Computed values

Q: What does r2SCAN give for YbCN3H3 (space group P63/m, no. 176)?
A: The absorption cross section per unit volume of a small sphere in water from 400 to 700 nm is 10 μm²/μm³ and the absorption cross section per unit volume of a small sphere in water from 700 to 1350 nm is 4.2 μm²/μm³.

Q: What does r2SCAN give for YCoGe2 (space group Cmcm, no. 63)?
A: The absorption cross section per unit volume of a small sphere in water from 400 to 700 nm is 15 μm²/μm³ and the absorption cross section per unit volume of a small sphere in water from 700 to 1350 nm is 8.5 μm²/μm³.